Simulation summary

[PBE0-D3(BJ)] the gas-phase reaction ZnCl(dmae) → ZnCl + dmae, dmae: 2-dimethylaminoethoxo (remark: not checked against measurements): bond dissociation enthalpy at 298 K = 382.8 kJ mol⁻¹, reaction entropy ΔS_r (298 K, 1 bar) = 181 J/(mol K)
[r2SCAN+rVV10] Ir(111)-(2×2)-O (θ = 1/4, fcc sites), F atom (bonded to Ir of the surface) of reacted CF2 (split into CF (on Ir and O) and F (on Ir)), coverage 0.98 per nm² (remark: other products may be lower): d(F–Ir_surf) = 1.95 angstrom, Δz above the uppermost heavy atom of the adsorbate-free surface = 0.7 angstrom
[PBEsol + defect scattering theory] RhAl in Pm-3m, interstitial H atom (H_i) (remark: not checked against measurements): residual resistivity increase per at.% of defects, dilute limit = 6.16 μΩ cm per at.%
[PBE0-D3(BJ)] the gas-phase reaction Zr(iBu)Cl3 → ZrCl3 + iBu: d_reactant(Zr-C), leaving ligand = 2.160 angstrom, summed Wiberg-Mayer bond order to the departing ligand = 0.90, relaxed force constant of the cleaved bond, before cleavage = 216 N/m, Bader fragment charge of the leaving ligand before dissociation = -0.40 e, electronic bond dissociation energy without fragment relaxation = 334 kJ mol⁻¹
[ωB97M-V/SMD//B3LYP-D4] cleavage of the Si–Ge bond by aqueous F⁻ in the SiHF2-GeH3 cluster model of SiGe, 3 further explicit waters, etchant at 1 mol/L, associative path (remark: this method missed its lab check): electronic energy of the fourth transition state relative to the separated reactants (2 H transfers) = -43.4 kJ/mol, electronic energy change from the isolated reactants to the product complex = -180.8 kJ mol⁻¹
[HSE06] wurtzite GaN in P63mc, K on Ga's site, net spin 1 μB at charge -1 and 0 μB at charge -2 (remark: such values missed their lab check): E(q = -1, R_eq of q = -2) − E(q = -1, R_eq of q = -1) = 0.61 eV, Huang–Rhys S of the final charge state -1 after a vertical transition at the geometry of charge state -2 = 18, ħω_eff, charge state q = -1, along the -1/-2 configuration coordinate = 29 meV, E(q = -2, R_eq of q = -1) − E(q = -2, R_eq of q = -2) = 0.71 eV, Huang–Rhys S of the final charge state -2 after a vertical transition at the geometry of charge state -1 = 19, ħω_eff, charge state q = -2, along the -1/-2 configuration coordinate = 32 meV
[transition-state theory on RPBE//r2SCAN+rVV10] β-Si3N4(0001) with 6.0 NH2 and 6.0 NH per nm², reaction N-Ta(NtBu)(NEt2)2* + NH3 → N-Ta(NtBu)(NH2)(NEt2)* + HNEt2 (co-reactant's ligand exchange; following N-H* + Ta(NtBu)(NEt2)3 → N-Ta(NtBu)(NEt2)2* + HNEt2; the grafted Ta is bonded to one NH of the surface), 1.50 nm² cell (remark: r2SCAN+rVV10 missed its lab check on barriers): log10(rate/s⁻¹) per free site from the gas at 1 Torr, 100 °C = -12.2, log10(rate/s⁻¹) per free site from the gas at 1 Torr, 200 °C = -9.2, log10(rate/s⁻¹) per free site from the gas at 1 Torr, 300 °C = -7.2, log10(rate/s⁻¹) per free site from the gas at 1 Torr, 400 °C = -5.8
[HSE06 + Boltzmann transport with a constant mean free path] CaCd2 in Imma, r2SCAN structure, axes a < b < c (remark: not checked against measurements): transverse ordinary magnetoresistance Δρ/ρ_0 (three-axis mean, B × mean free path = 100 T·nm) = 3.4 %, transverse ordinary magnetoresistance Δρ/ρ_0 (three-axis mean, B × mean free path = 1000 T·nm) = 69 %, longitudinal orbital magnetoresistance Δρ/ρ at Bℓ = 100 T nm, averaged over three axes = 1.8 %, longitudinal orbital magnetoresistance Δρ/ρ at Bℓ = 1000 T nm, averaged over three axes = 30 %
[r2SCAN-D4//ωB97X-D3(BJ)] GaF2 + F⁺ + 2e⁻ channel in the electron ionization of gas-phase GaF3 (remark: not checked against measurements): 0 K thermochemical threshold energy = 22.56 eV
[rev-vdW-DF2] the reaction O2* → 2 O* on Si-terminated tetragonal MoSi2(112) precovered with 7.3 O per nm², 1.24 nm² cell (remark: the layer has a lower arrangement that the search missed; the surface itself rearranges; counts from the reactant's rearranged layer; the top may be too high, as its layer is in a higher form than the reactant's; may include a further rebuilding of the surface): d(O–O) at the saddle point for the bond being cleaved = 1.64 angstrom, absolute value of the transition-state imaginary frequency, frozen slab = 607 1/cm, net Bader charge of the adsorbate at the transition state = -1.79 e, zero-point vibrational energy correction to the forward reaction barrier = -0.05 eV
[rev-vdW-DF2] MoF6 on the (110) surface of molybdenum precovered with 3.6 C2H5 species per nm², 1.12 nm² cell (remark: this method missed its lab check on clean surfaces; the layer rearranges into a higher form than its reference, and a lower one may exist; it binds differently on the clean surface): adsorption energy difference from the bare surface (positive if weaker) = -0.46 eV
[r2SCAN-D4//ωB97X-D3(BJ)] the gas-phase silylation TiI4 + SiH2Cl2 → Ti(SiHCl2)I3 + HI (remark: not checked against measurements): molar reaction enthalpy Δ_rH at T = 298 K = 164.4 kJ mol⁻¹
[r2SCAN] Ca-doped, O-deficient tetragonal HfO2 (P42/nmc) with Ca on 3.12% of cation sites and compensating vacancies on 1.56% of O sites, clamped to the polar phase's (111) plane at +3% biaxial strain, in its own lowest orientation, one quasi-random Hf31CaO63 cell (remark: the same calculation in r2SCAN+rVV10 missed its lab check; the tetragonal cell is distorted, and is tetragonal only on average): mean static k value at fixed strain = 26.1, out-of-plane static permittivity at fixed strain, fourfold axis about 55° from the film normal = 22.8, lowest principal static dielectric constant at constant strain = 21.3, ε_2^S (static, ε_1^S ≤ ε_2^S ≤ ε_3^S, principal values) = 25.8, highest principal static relative permittivity at constant strain = 31.3
[r2SCAN-D4//ωB97X-D3(BJ)] the gas-phase dissociative electron attachment e⁻ + SiClI3 → SiClI2 + I⁻ (remark: not checked against measurements): 0 K thermochemical threshold energy = -0.25 eV
[r2SCAN+rVV10] Cl-terminated Si(001)-(2×1) under −3.0% biaxial strain, reaction H2(g) + Cl* → H* + HCl(g) (exchange with a surface group; the two bonds swap partners) at a surface Si atom, 2.22 nm² cell (remark: not checked against measurements): E_ads before reaction (negative = bound) = -0.03 eV, energy change on going from the separated reactants to the separated products = 0.74 eV, reaction energy excluding product desorption (separated reactants to adsorbed products) = 0.58 eV, energy needed to release the adsorbed product into the gas phase = 0.16 eV
[r2SCAN (VASP)] Ge in Fd-3m, Fe interstitial at the (111) coherent twin boundary, charge 0: Bader charge on Fe at the most stable fault site = 0.2 e, minimum Fe–Ge separation for the most stable site within the fault = 2.288 angstrom, QTAIM charge of Fe at a site remote from the fault = 0.3 e, smallest iron–germanium separation well away from the fault = 2.483 angstrom, V_rel (far from the fault) = 5.4 Å³